Computed values

* SiH2Cl2 on Si(111) terminated by one CH3 group per surface Si atom, molecular adsorption, coverage 0.87 nm⁻²: r²SCAN+rVV10 Bader charge on the adsorbate (net, positive for electron loss) 0.00 e, shift in the local vacuum level above the surface upon adsorption -0.11 eV